First-principles data

Task: estimate the r2SCAN result for a barium atom occupying a lanthanum lattice site (BaLa) in La2Rh4AgSb3 (space group P-4m2, No. 115) (1 in 8).
Answer: lattice parameter a 4.416 Å, lattice constant c 10.99 Å, mean dopant–neighbour distance over the 16 closest atoms 3.478 Å and relative variation of the volume per atom 0.776 %

Task: estimate the PBEsol result for a tellurium atom occupying an antimony lattice site (TeSb) in Sr4PSbI2 (space group P2/m, No. 10) (1 in 4).
Answer: calculated widest band gap in the vicinity of the Fermi level 0.973 eV and calculated electronic gap between occupied and empty levels 0.000 eV

Measurements on Ca2Pb (Pnma) find a formation enthalpy of -51.5 kcal/mol (298 K).
Task: estimate the HSE06 result for Ca2Pb (space group Pnma, No. 62) (remark: doubtful: it includes the strain energy of another functional's geometry).
Answer: ΔEf -0.6 eV atom⁻¹

Q: What does r2SCAN give for ordered Sn0.3125Ge0.3125Si0.375 (space group Cm, No. 8)?
A: The lattice parameter a is 28.05 Å, the length of lattice vector b is 4.127 Å, the lattice constant c is 7.205 Å and the lattice angle β of the conventional cell is 104.6 deg.

Q: What does AM05 give for an antimony atom occupying a silicon lattice site (SbSi) in LaIrSiN (space group P4/nmm, No. 129) (1 in 8)?
A: The density of states within about 0.4 eV of the Fermi energy is 0.318 states/eV per atom.

Task: estimate the HSE03 result for the (11-20) facet of Ru3RhPt2 (space group P3m1, No. 156) (6.8 Å film).
Answer: density of states within about 0.2 eV of the Fermi energy 0.965 states/eV per atom

Task: estimate the r²SCAN+rVV10 result for the neutral zinc vacancy (VZn) (site 2 of 2) in CdZn2Te3 (space group C2221, No. 20) (24-atom cell).
Answer: calculated widest band gap in the vicinity of the Fermi level 1.602 eV and calculated electronic gap between occupied and empty levels 0.000 eV

Task: estimate the MACE-MPA-0 (machine-learned potential) result for neutral mercury on the selenium site (HgSe) in Na2HgSe2 (space group I4/mmm, No. 139) (25-atom cell, from the pure elements).
Answer: E_form 1.3 eV

Q: What does TASK give for an isolated sheet of Sc2BiSbTe6 (space group Cm, No. 8) (2 layers) (remark: doubtful)?
A: The EA is 4.1 eV.

Q: What does LDA give for TiCo2Al2 (space group R3m, No. 160)?
A: The net magnetic moment μ is 0.1 μ_B/atom.

Task: estimate the HSE06 result for the (11-20) facet of ordered InP0.75As0.25 (space group P3m1, No. 156) (8.4 Å film).
Answer: calculated VBM–CBM gap 2.1 eV

Q: What does r2SCAN give for VGe2 (space group Fmmm, No. 69)?
A: The crystallographic density Dx is 7.508 g/cm^3, the ⟨dNN⟩ is 2.639 Å and the average distance d_avg from V to the 10 nearest atoms is 2.677 Å.

Task: estimate the LDA result for the neutral tellurium vacancy (VTe) (site 2 of 4) in HfSnS2Te2 (space group P3m1, No. 156) (36-atom cell).
Answer: density of states within about 0.4 eV of the Fermi energy 0.395 states/eV per atom

Task: estimate the HSEsol result for the neutral copper vacancy (VCu) in AuCu3 (space group P63/mmc, No. 194) (24-atom cell).
Answer: density of states within about 0.4 eV of the Fermi energy 0.233 states/eV per atom

Task: estimate the rVV10 result for Li2RuBr6 (space group P-31m).
Answer: ΔEf -1.1 eV atom⁻¹

Q: What does vdW-DF-C09 give for Sn7C (space group P-4m2, No. 115)?
A: The density of states within about 0.4 eV of the Fermi energy is 0.269 states/eV per atom.